Computed values

Compound & Space group & System & Theory & Remark & Result & measured \\
\hline
Cs2PdAs2 & Cmcm & - & HSEsol & - & calculated smallest valence-to-conduction band separation at the same k-point 1.84 eV; theoretical density 5.25 g/cm3; energy above the lowest-energy combination of other phases -104 meV/atom & - \\
TlAgSe & P2$_1$3, no. 198 & - & r2SCAN+rVV10 & - & theoretical density 8.14 g/cm3; energy above the lowest-energy combination of other phases 63 meV/atom; cohesion energy 2.98 eV per atom & TlAgSe (TiNiSi type, Pnma): density = 8.93 g/cm³ (X-ray diffraction) \\
CsRbAu$_2$ & Fm$\bar{3}$m, no. 225 & - & r2SCAN with spin-orbit coupling & - & spin splitting at the top of the valence band with the r2SCAN meta-GGA 0.000 meV; α$_R$ (VBM, r2SCAN) 0.00 eV Å; r2SCAN spin splitting at the conduction band minimum 0.000 meV; CBM Rashba splitting parameter calculated with r²SCAN 0.00 eV Å; valence-band-edge valley splitting calculated with r²SCAN 0.000 meV & - \\
Sr$_2$AuGa$_3$ & P$\bar{6}$m2, no. 187 & - & DFT-r2SCAN & - & theoretical density 6.23 g/cm3; energy above the lowest-energy combination of other phases 16 meV/atom; N(E$_F$) 0.74 per eV per atom & - \\
(PF$_3$)(NH$_3$) & Cm, no. 8 & - & r2SCAN+D4 & - & formation energy -1.42 eV per atom & - \\
Ba2VSi2O7I & P4bm & - & r2SCAN+U & - & bulk modulus 95 GPa & - \\
NiAlSi & I4/mmm & - & DFT-r2SCAN & - & theoretical density 4.58 g/cm3; energy above the lowest-energy combination of other phases 103 meV/atom; cohesion energy 4.73 eV per atom; N(E$_F$) 0.25 per eV per atom & - \\
huntite-type GdCr$_3$(BO$_3$)$_4$ & - & - & DFT-r2SCAN & - & maximum magnetic moment on an individual atom 6.90 Bohr magnetons; saturation magnetisation μ_0M_s 0.96 T; energy gain of the FM state over the most stable alternative spin configuration 1 meV per magnetic atom & - \\
La$_2$Fe$_2$N$_5$ & P4/mmm, no. 123 & - & DFT-r2SCAN & - & formation energy -0.61 eV per atom & - \\
MnBe$_4$Al & F$\bar{4}$3m, no. 216 & - & DFT-r2SCAN & - & theoretical density 3.41 g/cm3 & - \\
Co$_2$SiO$_4$ & I$\bar{4}$2d, no. 122 & double counting: following, kelvin: 600 & PBEsol+DMFT at 600 K, paramagnetic & - & paramagnetic DFT+DMFT gap 4.2 eV; largest persistent on-site moment along one axis in the paramagnetic DMFT solution 2.9 Bohr magnetons; maximum DMFT instantaneous local moment √⟨m_z²⟩ 2.90 Bohr magnetons & - \\
half-Heusler LuAuSn & - & - & r2SCAN+rVV10 & - & net magnetic moment μ 0.00 μB/atom & - \\
Y$_4$Fe$_3$C$_3$ & Pm$\bar{3}$n, no. 223 & - & DFT-r2SCAN & - & net magnetic moment μ 0.00 μB/atom & - \\
Rb$_2$Pt$_3$S$_4$ & Fmmm, no. 69 & - & r2SCAN+rVV10 & - & net magnetic moment μ 0.00 μB/atom & - \\
NaYbLuF6 & P3 & - & DFT-HSE06 & - & calculated smallest valence-to-conduction band separation at the same k-point 2.71 eV & - \\
MgMn$_6$Sn$_4$As$_2$ & P6/mmm, no. 191 & - & DFT-r2SCAN & - & average volume per atom 19.1 Å³/atom & - \\
Sr$_2$Pd$_3$Si & R$\bar{3}$m, no. 166 & - & DFT-r2SCAN & - & average volume per atom 19.9 Å³/atom & - \\
MgHfN2 & I41/amd & - & DFT-HSE06 & - & calculated E$_g$ 1.76 eV & - \\
W$_2$Os & I4/mcm, no. 140 & - & DFT-PBE & - & theoretical density 18.86 g/cm3; energy above the lowest-energy combination of other phases 289 meV/atom; cohesion energy 8.14 eV per atom; N(E$_F$) 1.00 per eV per atom & - \\
Fe2NiIrPt & P4mm & - & DFT-r2SCAN & the magnetic order is undecided & net magnetic moment μ 0.12 μB/atom & - \\
KTiNi$_5$As$_2$ & P4/mmm, no. 123 & - & DFT-r2SCAN & - & formation energy -0.47 eV per atom & - \\
Li4TiO4 & Fmm2 & - & DFT-r2SCAN & - & net magnetic moment μ 0.00 μB/atom & - \\
Ba7O2(O2)5 & I4/mmm & - & DFT-r2SCAN & - & net magnetic moment μ 0.00 μB/atom & - \\
LaV2B6 & Immm & - & DFT-r2SCAN & - & bulk modulus 220 GPa & - \\